Simulation summary

Co<sub>Al</sub> in wurtzite aluminum nitride in P6<sub>3</sub>mc (charge -2, spin 1, about C1 symmetry, nucleus: Al with 4 N at 1.81 to 1.92 Å, 3.02 Å from the atom with the most spin) was studied in HSE, where its quadrupole coupling constant C<sub>Q</sub>(²⁷Al) equals -7.52 MHz, its asymmetry of the EFG tensor equals 0.22, its atomic spin population (Voronoi partitioning) equals -0.008 electrons, its l = 0 projected spin population in the atom's PAW sphere equals 0.001 electrons, its p-orbital spin population in the atom's PAW sphere equals -0.001 electrons and its N<sub>d</sub>↑ − N<sub>d</sub>↓ in the atom's PAW sphere equals -0.001 electrons.

O<sub>i</sub>-Ga<sub>Al</sub> in alpha-alumina (charge -1, spin 1/2, about C1 symmetry, nucleus: Al with 6 O at 1.83 to 2.05 Å, 1.85 Å from the atom with the most spin) was studied in r2SCAN on HSE06 geometries (remark: this charge is never the stable one), where its quadrupole coupling constant C<sub>Q</sub>(²⁷Al) equals -7.34 MHz and its atomic spin population (Voronoi partitioning) equals -0.004 electrons.